First-principles data

Formula	Symmetry	Theory	Result
In3AlSb4	P-43m	r²SCAN+rVV10 shifted to the HSE06 gap	long-wavelength refractive index 3.54; optical dielectric constant 12.5; real part of the complex refractive index at 589 nm 5.03; direct-transition absorption onset at α = 1 × 10⁴ cm⁻¹ 0.92 eV; calculated absorption onset energy minus bandgap 0.07 eV; direct-transition absorption onset at α = 10 × 10⁴ cm⁻¹ 1.99 eV
C10H14N3NaO5S	P-1	r²SCAN+rVV10 shifted to the HSE06 gap	long-wavelength refractive index 1.84; optical dielectric constant 3.38; real part of the complex refractive index at 589 nm 1.94; static electronic birefringence 0.600; optical birefringence at 589 nm 0.787; direct-transition absorption onset at α = 1 × 10⁴ cm⁻¹ 3.51 eV
MnGeF6	Fm-3m	r²SCAN+U shifted to the HSE06 gap	long-wavelength refractive index 1.41; optical dielectric constant 1.98; real part of the complex refractive index at 589 nm 1.41; ν_d 67; direct-transition absorption onset at α = 1 × 10⁴ cm⁻¹ 5.71 eV; calculated absorption onset energy minus bandgap 0.76 eV
hexagonal MnAlCm₃S₇	P6₃, hexagonal	r²SCAN shifted to the HSE06 gap	long-wavelength refractive index 2.53; optical dielectric constant 6.42; real part of the complex refractive index at 589 nm 2.68; static electronic birefringence 0.005; optical birefringence at 589 nm 0.015; ν_d 12
triclinic LiClF	P1̄, triclinic	r²SCAN+rVV10 shifted to the HSE06 gap	long-wavelength refractive index 1.59; optical dielectric constant 2.52; real part of the complex refractive index at 589 nm 1.61; static electronic birefringence 0.399; optical birefringence at 589 nm 0.434; ν_d 37
Cu3WO6	Pa-3	r²SCAN shifted to the HSE06 gap	long-wavelength refractive index 2.23; optical dielectric constant 4.97; real part of the complex refractive index at 589 nm 2.34; ν_d 13; direct-transition absorption onset at α = 1 × 10⁴ cm⁻¹ 3.51 eV; calculated absorption onset energy minus bandgap 0.00 eV
monoclinic Cu₂CdSiTe₂S₂	C2, monoclinic	r²SCAN shifted to the HSE06 gap	long-wavelength refractive index 2.83; optical dielectric constant 8.00; real part of the complex refractive index at 589 nm 3.21; static electronic birefringence 0.113; optical birefringence at 589 nm 0.115; direct-transition absorption onset at α = 1 × 10⁴ cm⁻¹ 1.75 eV
triclinic RbLiSeO₃·2H₂O	P1, triclinic	r²SCAN shifted to the HSE06 gap	long-wavelength refractive index 1.58; optical dielectric constant 2.50; real part of the complex refractive index at 589 nm 1.60; static electronic birefringence 0.064; optical birefringence at 589 nm 0.069; ν_d 48
triclinic K₂Al₂O(PO₄)₂	P1̄, triclinic	r²SCAN shifted to the HSE06 gap	long-wavelength refractive index 1.51; optical dielectric constant 2.28; real part of the complex refractive index at 589 nm 1.52; static electronic birefringence 0.012; optical birefringence at 589 nm 0.012; ν_d 82
orthorhombic CH₆ClNO	Pbcm, orthorhombic	r²SCAN+rVV10 shifted to the HSE06 gap	long-wavelength refractive index 1.57; optical dielectric constant 2.48; real part of the complex refractive index at 589 nm 1.59; static electronic birefringence 0.021; optical birefringence at 589 nm 0.022; ν_d 59
Ca2TaMoO6	P21/m	r²SCAN+U shifted to the HSE06 gap	long-wavelength refractive index 2.24; optical dielectric constant 5.00; real part of the complex refractive index at 589 nm 2.41; static electronic birefringence 0.092; optical birefringence at 589 nm 0.171; direct-transition absorption onset at α = 1 × 10⁴ cm⁻¹ 2.53 eV
rhombohedral ordered CaTe₀.₅Se₀.₅	R3̄m, rhombohedral	r²SCAN+rVV10 shifted to the HSE06 gap	long-wavelength refractive index 2.35; optical dielectric constant 5.53; real part of the complex refractive index at 589 nm 2.50; static electronic birefringence 0.003; optical birefringence at 589 nm 0.002; direct-transition absorption onset at α = 1 × 10⁴ cm⁻¹ 3.29 eV
trigonal BaBe₂(AsO₄)₂	P3̄m1, trigonal	r²SCAN shifted to the HSE06 gap	long-wavelength refractive index 1.64; optical dielectric constant 2.69; real part of the complex refractive index at 589 nm 1.65; static electronic birefringence 0.026; optical birefringence at 589 nm 0.027; ν_d 62
tetragonal Cs₃TeF₈	I4̄2m, tetragonal	r²SCAN shifted to the HSE06 gap	long-wavelength refractive index 1.68; optical dielectric constant 2.82; real part of the complex refractive index at 589 nm 1.48; static electronic birefringence 0.055; optical birefringence at 589 nm 0.059; direct-transition absorption onset at α = 1 × 10⁴ cm⁻¹ 1.51 eV
orthorhombic AlOF	Pnma, orthorhombic	r²SCAN shifted to the HSE06 gap	long-wavelength refractive index 1.52; optical dielectric constant 2.31; real part of the complex refractive index at 589 nm 1.53; static electronic birefringence 0.013; optical birefringence at 589 nm 0.013; ν_d 98
rhombohedral Sr₁₅Pd₅O₂₄	R32, rhombohedral	r²SCAN shifted to the HSE06 gap	long-wavelength refractive index 2.13; optical dielectric constant 4.56; real part of the complex refractive index at 589 nm 2.23; static electronic birefringence 0.076; optical birefringence at 589 nm 0.100; ν_d 14